Calculated properties

With r2SCAN, we obtain for Be3BN3 (R3m) an energy of formation of -1.09 eV per atom.
With HSE06, we obtain for NaInSnO4 (Pmc2_1, orthorhombic) a theoretical band gap of 3.34 eV.
Calculations on Al47PbSi16 (I4/mmm, tetragonal) with r2SCAN yield an energy of formation of 0.19 eV per atom.
With r2SCAN, we obtain for AgCd2BS4 (I-42m, tetragonal) a net moment of 0.00 μB per atom.
With r2SCAN+U, we obtain for GaMoO3 (R-3, rhombohedral) a bulk modulus of 217 GPa.
With r2SCAN, we obtain for the (111) facet of Sc2B3C (Cmcm, orthorhombic) a surface energy of 1.92 J/m².
Calculations on the (001) surface of Cd14GeTe16 (P-42m) with r2SCAN+rVV10 yield a surface energy of 0.45 J/m².
With r2SCAN, we obtain for the (010) facet of CaAlGeN3 (Cc, monoclinic) a semilocal ionisation energy of 5.22 eV and a semilocal electron affinity of 1.38 eV.